Simulation summary

ScRhIrSi2 (P4/nmm)
functional: r2SCAN
ΔEf: -1.07 eV atom⁻¹

Li4OBr2 (I4/mmm)
functional: PBE
theoretical direct band gap: 4.63 eV

Cs3Mn2P2H (I4/mmm)
functional: r2SCAN
theoretical direct band gap: 0.67 eV

RbTaO2F2 (P4/mmm)
functional: r2SCAN+rVV10
theoretical band gap: 2.58 eV